Simulation summary

We ran rMS-RPBEl on the Hf-Au-Zn compound HfAu4Zn (space group Cmmm) and found that its formation energy is -0.46 eV per atom.
When the Sc-Nb-Al compound ScNb2Al4 (space group I4/mmm) is calculated with MS2, the formation energy is -0.42 eV per atom.
As measured, W2B (I4/mcm) has a formation enthalpy of -0.301 eV/atom (single crystal). When ditungsten boride (space group I4/mcm) is calculated with PET-OMat-S (machine-learned potential), the formation energy is -0.25 eV per atom.
We ran r2SCAN on RbPSe3 (space group Immm) and found that its compression modulus is 11 GPa.